HISS run on W on Zn's site near the interface of amorphous Al2O3 on amorphous InGaZn4O7, 6.9 Å into the amorphous InGaZn4O7 from interface 1 (remark: one site in one model; shallow levels aren't counted) finished: most stable charge state over the full E_F range of the a-InGaZn4O7 bandgap = 4 e
PBEsol + defect scattering theory run on Ru2Al3 [I4/mmm], Cl on Al's site near Al on Ru's site (remark: not checked against measurements) finished: average residual resistivity per at.% over crystal directions, dilute limit = 58.2 μΩ cm per at.%
r2SCAN on HSE06 geometries run on c-Si, Co–Zn defect pair (Co_i–Zn_Si), charge 0, spin 1/2, about Cs symmetry, nucleus: Si with 3 Si at 2.33 to 2.35 Å, 1 Co at 2.59 Å and 1 Zn at 2.60 Å, 2.59 Å from the atom with the most spin (remark: the ground state is unsure; may be spin-contaminated) finished: Voronoi spin population of the atom = -0.167 electrons
ωB97M-V/SMD//B3LYP-D4 run on intermediate (IM) on the aqueous-phase pathway for Zn–S bond breaking by HF in the Zn(OH)(H2O)2-SH cluster model of ZnS, 3 further explicit waters, etchant at 1 mol/L, a path on which the metal first binds the new group; at this point: with the bond whole and a new group other than water on the metal finished: Zn(central)–S(leaving) Wiberg index = 0.40, intrinsic atomic orbital partial charge on the central zinc atom = 1.48 e, IAO-derived partial atomic charge on the S being displaced = -0.82 e, Zn-F Wiberg bond order (new bond) = 0.13
HSE run on InGaZnO4 (indium gallium zinc oxide) [P2/m], N–Li defect pair (N_O–Li_Zn), ordered cation arrangement, at the O site with 2 Ga and 2 Zn nearest neighbours, mean distance 2.03 Å, net magnetization 1 μB in charge state +3 and 2 μB in charge state +2, metastable structure in charge state +3 (remark: it has rearranged away from the named sites; one charge is never the lowest (negative U); one charge would lose its carrier to a band; such values missed their lab check) finished: effective phonon frequency ħΩ for charge state +3 in the +3/+2 configuration coordinate diagram = 28 meV, relaxation energy in charge state +2, from the equilibrium geometry of charge state +3 = 1.53 eV, Huang–Rhys factor S for relaxation in charge state +2 from the geometry of charge state +3 = 43, effective phonon frequency ħΩ for charge state +2 in the +3/+2 configuration coordinate diagram = 32 meV, emission FWHM at 0 K for electron capture in charge state +3 = 0.58 eV
DD-RSH-CAM run on zinc-blende InSb [F-43m], Co interstitial (remark: a lower state may be missing; a charge may not be stable; a further charge may be stable; this method missed its lab check) finished: highest stable charge state = 2 e
r²SCAN run on amorphous Ga-Zn oxide (Ga:Zn = 5:1), O atom (bonded to 3 Ga; 3.19 Å from the defect) at an O vacancy (charge 0; the missing O was bonded to 2 Ga and 1 Zn; nearest metals Ga at 1.6 Å, Ga at 1.7 Å, Zn at 2.6 Å, Ga at 3.0 Å and Ga at 3.3 Å) (remark: not checked against measurements; a learned potential made the glass; with the core hole its sign may differ) finished: initial-state oxygen 1s core-electron binding energy minus its mean value in the film without defects = -0.84 eV, initial-state O 1s core-level binding energy shift relative to the same atom in the defect-free structure = -0.21 eV
HSE run on wurtzite GaN [P63mc], vacancy–S defect pair (V_Ga–S_N), minimum-energy configuration at every charge state (remark: not checked against measurements) finished: acceptor ionization energy (0/-1) = 1.52 eV, pressure coefficient of the (0/-1) charge transition level with respect to the valence band edge = -1 meV/GPa, shift per unit pressure of the (0/-1) trap depth measured from the conduction band edge, E_C − E_T = 39 meV/GPa
vdW-DF2 run on OH adsorbed on bare TiC(100), coverage 0.82 per nm², intact (remark: at best metastable, as a reacted form is lower in r2SCAN+rVV10) finished: min. d(O–Ti), adsorbate O to surface Ti = 1.88 angstrom
rev-vdW-DF2 run on reaction IrCp(CO)2* → Ir(CO)2* + (Cp)* on Ir(211) precovered with 7.7 CO per nm², lateral cell area: 1.82 nm² (remark: this method missed its lab check on clean surfaces' barriers; the saddle has no imaginary mode on a rigid slab) finished: apparent activation energy relative to the gas-phase reactant = -2.86 eV
optB86b-vdW on r2SCAN geometries run on Ta4N3 [I4/mmm], Pd on N's site, vacancy-ordered rock-salt structure, the lowest of the inequivalent sites (remark: not checked against measurements) finished: solution energy of Pd relative to bulk Pd and N2 = 6.94 eV
harmonic transition-state theory on r2SCAN+rVV10//rev-vdW-DF2 run on *CH2C(O)CHCHCHCH + *O → *CH2C(O)CHCHCHC + *OH on Pt(111) (remark: the same calculation in rev-vdW-DF2 missed its lab check on barriers) finished: base-10 logarithm of the per-site forward rate constant in s⁻¹ at 200 °C and unit coverages = -1.7, base-10 logarithm of the per-site forward rate constant in s⁻¹ at 300 °C and unit coverages = 0.9, base-10 logarithm of the per-site forward rate constant in s⁻¹ at 400 °C and unit coverages = 2.7, log10 of the reverse rate constant in s⁻¹ at 300 °C, per site at unit coverages = 0.7
RPBE on rescaled PBEsol geometries run on TiN (titanium nitride) [Fm-3m], (375) facet, bulk-terminated steps on Ti-terminated (111) terraces, most stable edge termination in PBEsol at chemical potentials midway between the elemental limits, lowest-coordinated atom Ti (CN = 3), N excess of 1 per step period versus bulk plus terraces (remark: not checked against measurements) finished: surface energy (chemical potentials midway between the pure elements' limits) = 2.62 J m-2
r2SCAN on HSE06 geometries run on wurtzite AlN, N–Sc defect pair (N_i–Sc_Al), charge +2, spin 1/2, about Cs symmetry, nucleus: N with 4 Al at 1.84 to 1.91 Å, 3.02 Å from the atom with the most spin, mean of 2 alike (remark: the sign means little, as η is near 1) finished: e²Qq/h (¹⁴N) = -0.20 MHz
HSE run on m-ZrO2, Gd incorporated on the Zr sublattice (remark: not checked against measurements) finished: highest stable charge state = 1 e, lowest thermodynamically stable charge state = -1 e
HISS run on corundum (Al2O3), H–F defect pair (H_i–F_O), spin-polarized, total moment 0 μB at charge state +2 and 1 μB at charge state +1, not the lowest-energy structure but a metastable one at charge state +2 (remark: one charge is never the lowest (negative U); the pair isn't bound at some charges; such values missed their lab check) finished: relaxation energy in charge state +2, from the equilibrium geometry of charge state +1 = 4.97 eV
r²SCAN run on amorphous indium gallium oxide with an atomic In:Ga ratio of 2:1, Ga atom (neighbours O at 1.83, 1.86, 1.86, 2.02 and 2.34 Å; nearest metal In at 3.11 Å; 3.08 Å from the defect) at interstitial H (charge +1; as a hydroxyl; nearest metals Ga at 2.4 Å, In at 2.6 Å, Ga at 2.8 Å, Ga at 2.9 Å and In at 3.0 Å) (remark: not checked against measurements; a learned potential made the glass; without the cell's charged background, about 0.2 eV higher per unit of positive charge; with the core hole its sign may differ) finished: initial-state gallium 1s core-electron binding energy minus its mean value in the film without defects = 0.18 eV, initial-state Ga 1s core-level binding energy shift relative to the same atom in the defect-free structure = 0.52 eV
r²SCAN run on intermetallic TaAl3 [I4/mmm], D0₂₂, (001)[110] shear, other stress components relaxed (remark: past the first instability in r2SCAN) finished: Ta-Al bond length (most elongated bond of this type) under a shear strain of 21% = 3.167 angstrom, Ta-Al bond length (most elongated bond of this type) under a shear strain of 24.5% = 3.229 angstrom, Ta-Al bond length (most elongated bond of this type) under a shear strain of 28% = 3.292 angstrom, Ta-Al bond length (most elongated bond of this type) under a shear strain of 31.5% = 3.353 angstrom, Ta-Al bond length (most elongated bond of this type) under a shear strain of 35% = 3.415 angstrom
optB88-vdW//rev-vdW-DF2 run on reaction Cu(hfac)(cod)(g) + 3 AlH3(N(CH3)3)(g) → CuAl2(s) + AlH2(hfac)(g) + cod(g) + 3 N(CH3)3(g) + 7/2 H2(g), cod: 1,5-cyclooctadiene, hfac: hexafluoroacetylacetonate (remark: this method missed its lab check, putting depositions too far uphill) finished: ΔE_el for the reaction = -0.95 eV, Δ_rG at 200 °C, p_i = 1 bar for every gas = -3.93 eV, Δ_rG at 300 °C, p_i = 1 bar for every gas = -4.50 eV, Δ_rG at 400 °C, p_i = 1 bar for every gas = -5.08 eV
TASK run on V_O–N pair near the amorphous HfO2/1L MoS2 heterointerface, 1.1 angstroms inside the HfO2 (amorphous) from interface 1 (remark: one site in one model; one charge is only metastable; the defect moves or rebonds away from this site; the same calculation in HSE06 missed its lab check) finished: ε(+3/+2) − E_VBM (monolayer MoS2) = -0.06 eV
rev-vdW-DF2 on r2SCAN+rVV10 geometries run on amorphous Si40O70 (SiOₓ, x = 1.75), reaction Si-O + H2 → Si-H + H-O of one molecule with one Si-O bond, attack on Si bonded to 2 O and 2 Si, at one 1.65 Å bond chosen for a low-energy TS, the leaving O linking 2 Si at 146° (remark: the same calculation in r2SCAN+rVV10 missed its lab check on reaction energies; the glass is a bond-switching model) finished: E(product) − E(empty glass) − E(free molecule) = 1.33 eV
LAK on r2SCAN geometries run on amorphous mixed oxide of indium, gallium and zinc in the atomic proportions 5:1:6, O atom (bonded to 3 In and 1 Zn at 2.01 to 2.36 Å), defect-free, melt-quenched sample 7 (remark: such values missed their lab check; a learned potential made the glass) finished: ¹⁷O NMR quadrupolar coupling parameter C_Q = -1.55 MHz
PBEsol on HSE06 geometries run on monoclinic Ga2O3, Mg–F defect pair (Mg_Ga–F_O), defect charge +1, electron spin 1/2, O site with 3 O–Ga bonds averaging 1.91 Å and Ga site with 6 Ga–O bonds averaging 2.00 Å, symmetry approx. C1 finished: total spin population on the F atoms = 0.00 electrons, total spin population on the Ga atoms = -0.01 electrons, total spin population on the Mg atoms = 0.00 electrons, total spin population on the O atoms = 1.02 electrons
r²SCAN run on NbC (niobium carbide) [Fm-3m], Mn interstitial (remark: not checked against measurements) finished: Mn defect formation energy (reference: elemental bulk Mn) = 4.94 eV
GGA-PBEsol run on vacancy-containing Hf0.5Zr0.5O2, antipolar o-phase (Pbca), 1.56% of O lattice sites unoccupied without compensation, in-plane cell vectors of the polar phase's (111) plane scaled by 0% biaxial strain, own orientation of lowest energy, one special quasi-random Hf16Zr16O63 cell (remark: not checked against measurements) finished: theoretical energy gap (counting any defect levels) = 1.43 eV
r2SCAN-D4/SMD//B3LYP-D4 with no outer waters run on aqueous conversion of [Au(C2H3O2)(OH)(H2O)2]⁺ (square planar, singlet, ligand bound by 1 carboxyl O) to [Au(C2H4O2)(OH)2(H2O)]⁺ (square planar, singlet, ligand bound by 1 carboxyl O, protonated at carboxyl O), balanced by liquid water; ligand, in any protonation state: acetate (remark: not checked against measurements) finished: Gibbs energy change under standard-state conditions at 25 °C = -2.0 kJ/mol
HSE run on polar Pca2₁ phase of Hf0.5Zr0.5O2 with 6.25 cat.% Y and 3.12 cat.% W, zero external stress, random alloy modelled by one Zr15Hf14Y2WO64 SQS finished: mean static k value at fixed strain = 23.7, long-axis (a) static dielectric constant, strain-clamped = 20.3, clamped static relative permittivity along b = 26.0, static k value along the polar c axis at fixed strain = 24.9
HSE run on zircon (ZrSiO4), La incorporated on the Zr sublattice, charge +1, spin 1, about C1 symmetry, nucleus: Si with 4 O at 1.60 to 1.65 Å, 1.65 Å from the atom with the most spin (remark: the defect's images may have set the spin's place; the isotropic part lacks core polarization) finished: ²⁹Si A-tensor principal component of least magnitude = 11.3 MHz, ²⁹Si A-tensor principal component of second-largest magnitude = 12.7 MHz, ²⁹Si A-tensor eigenvalue of greatest magnitude = 13.1 MHz
HSE06 on r2SCAN geometries run on Hf-doped MgZnO2 (Pmc2₁), 12.5% Hf_Mg, 2.6×10²¹ cm⁻³, chemically ordered alloy, neutral supercell dopants, host r2SCAN lattice constants, m site symmetry, SOC neglected (remark: not checked against measurements) finished: theoretical undoped host band gap = 3.845 eV
DD-PBE0 on HSE06 geometries run on zinc-blende Si0.5Ge0.5, Co incorporated on the Si sublattice, an ordered alloy, charge 0, spin 1/2, about C3v symmetry, nucleus: Co with 4 Ge at 2.35 to 2.40 Å, part of the defect and with the most spin (remark: may be spin-contaminated) finished: Voronoi spin population of the atom = 1.432 electrons
binary-encounter-Bethe (BEB) theory on G0W0 levels//ωB97X-D3(BJ) run on gaseous BCl2(NEtMe), name: dichloro(ethylmethylamino)borane (remark: this method missed its lab check) finished: peak value of the total electron ionisation cross-section Q_ion = 19.4 Å²
RPBE on r2SCAN+rVV10 geometries run on MFM capacitor at V = 0 (film: Pca21 Hf0.5Zr0.5O2 (001), both electrodes: TiN (111) with Ti termination), t = 8 cation planes, cation-ordered alloy, rock-salt TiN strained to lattice-match the film, sharp single-domain model, P measured from the cubic fluorite phase, Al substituted for the electrode metal in its first plane at the top interface, P directed away from the top interface (remark: the same calculation in HSE06 missed its lab check; the film became distorted at an interface) finished: electron Schottky barrier height with polarization pointing away from the interface = 0.71 eV, n-type SBH (polarization into the interface) = 0.31 eV, Φ_p (P pointing away from the interface) = 3.41 eV, hole Schottky barrier height with polarization pointing toward the interface = 3.81 eV